DFT results

At the DFT-r2SCAN level, bulk fcc Cu without defects (pulled normal to (553) at 0 K with the lateral lattice held and no shear, in its smallest cell, which allows no slip, tension positive) shows a normal stress at 0% elongation of 0.0 GPa, a normal stress at 3% elongation of 6.8 GPa, a normal stress at 6% elongation of 12.3 GPa, a normal stress at 9% elongation of 16.6 GPa, a normal stress at 12% elongation of 19.7 GPa and a normal stress at 15% elongation of 21.9 GPa.